Formula  Space group  Case  Functional  Remark  Result
Mg5Pb  No. 155  neutral lead monovacancy, simulation box of 24 atoms  PBE+D3(BJ)  doubtful  density of states within about 0.4 eV of the Fermi level 0.449 states/eV per atom
CoWP  No. 62  -  rev-vdW-DF2  -  density of states within about 0.4 eV of the Fermi level 0.614 states/eV per atom
CuSn5O6  No. 99  -  LDA  doubtful  density of states within about 0.4 eV of the Fermi level 0.140 states/eV per atom
Si7C4Ge3  No. 160  -  GFN1-xTB (tight binding)  doubtful: it relaxed to a cell whose proportions differ from the given one's by over 8%  density of states within about 0.4 eV of the Fermi level 0.114 states/eV per atom
Al3InPAs2Sb  No. 38  neutral indium on the aluminum site (next to 2 As, 2 P and 2 Sb), simulation box of 32 atoms  PBEsol  -  density of states within about 0.4 eV of the Fermi level 0.363 states/eV per atom
Sr2ZnBi2  No. 72  -  vdW-DF  -  density of states within about 0.4 eV of the Fermi level 0.113 states/eV per atom
Co2Al5  No. 194  neutral cobalt monovacancy (12-fold site), simulation box of 28 atoms  AM05  -  density of states within about 0.4 eV of the Fermi level 0.308 states/eV per atom
SnSi3CGe3  No. 6  arsenic on the germanium site (next to 2 Si and 2 Sn), 8.33% As doping  PBEsol  -  density of states within about 0.4 eV of the Fermi level 0.188 states/eV per atom
WTi4C5  No. 166  -  PW91  -  density of states within about 0.4 eV of the Fermi level 0.252 states/eV per atom
TaTi3Si4  Pmmm  neutral Ti vacancy (site 1 of 3), 32-atom cell  PBEsol  -  density of states within about 0.4 eV of the Fermi level 0.591 states/eV per atom
cubic Laves phase LaIr2  -  copper on the iridium site, 25% Cu doping  PBE  -  density of states within about 0.4 eV of the Fermi level 0.732 states/eV per atom
Fe2CoNi  Pmmm  -  PBE  -  density of states within about 0.4 eV of the Fermi level 1.095 states/eV per atom; spin polarisation near the Fermi level -28.65 %; largest spin moment on one atom 2.531 μB
Cu2Al3  No. 164  platinum on the copper site, 1 out of 12  WC  -  density of states within about 0.4 eV of the Fermi level 0.263 states/eV per atom
MgZn  No. 38  -  SCAN  -  density of states within about 0.4 eV of the Fermi level 0.283 states/eV per atom
HfTaSe4  -  2D sheet  r2SCAN  doubtful  density of states within about 0.4 eV of the Fermi level 0.374 states/eV per atom
Ti2CSn MAX phase  P63/mmc  Pb substituting for Sn, 1 in 8  PBE  -  density of states within about 0.4 eV of the Fermi level 0.489 states/eV per atom
hcp Zn  No. 194  -  LDA  -  density of states within about 0.4 eV of the Fermi level 0.186 states/eV per atom
PdSe  No. 131  -  r2SCAN  doubtful  density of states within about 0.4 eV of the Fermi level 0.202 states/eV per atom
GeSi3C3Sn  No. 156  neutral silicon monovacancy (next to 4 C), simulation box of 32 atoms  LAK  -  density of states within about 0.4 eV of the Fermi level 0.158 states/eV per atom
Si5C  No. 187  -  GFN1-xTB (tight binding)  -  density of states within about 0.4 eV of the Fermi level 0.147 states/eV per atom
TiNbB4  No. 191  neutral carbon interstitial, simulation box of 24 atoms  r2SCAN  -  density of states within about 0.4 eV of the Fermi level 0.234 states/eV per atom
TaNbS3Se  P3m1  neutral Ta vacancy, 24-atom cell  PBE+D3(BJ)  doubtful  density of states within about 0.4 eV of the Fermi level 0.525 states/eV per atom
Sn2GeSi  No. 166  gallium on the germanium site, 25% Ga doping  optB88-vdW  -  density of states within about 0.4 eV of the Fermi level 0.186 states/eV per atom
TaMo3Se8  P-6m2  neutral Se-on-Mo antisite (site 2 of 2), 36-atom cell  PBE+D3(BJ)  -  density of states within about 0.4 eV of the Fermi level 0.310 states/eV per atom
fluorite-type CoSi2  -  neutral silicon monovacancy, simulation box of 24 atoms  PBEsol  -  density of states within about 0.4 eV of the Fermi level 0.457 states/eV per atom
Ge7Si  No. 146  -  PBEsol  -  density of states within about 0.4 eV of the Fermi level 0.195 states/eV per atom
Ti3Nb3Al2C4  No. 156  mercury on the aluminum site (next to 6 Al and 6 Nb), 25% Hg doping  r2SCAN  -  density of states within about 0.4 eV of the Fermi level 0.355 states/eV per atom
HfZr2N3  No. 187  tungsten on the hafnium site, 25% W doping  optB88-vdW  -  density of states within about 0.4 eV of the Fermi level 0.301 states/eV per atom
rock-salt AlSb  Fm-3m  -  RPBE  doubtful  density of states within about 0.4 eV of the Fermi level 0.490 states/eV per atom
Mo2WVS8  Pmm2  -  r2SCAN+D3(BJ)  -  density of states within about 0.4 eV of the Fermi level 0.226 states/eV per atom; energy of mixing from W3VS8 and Mo3VS8 in the Pmm2 structure -0.559 meV/atom
ZrTi2  No. 187  -  PBEsol  -  density of states within about 0.4 eV of the Fermi level 1.182 states/eV per atom
Ag5CuSn2  Pmm2  neutral O interstitial, 32-atom cell  PBEsol  -  density of states within about 0.4 eV of the Fermi level 0.272 states/eV per atom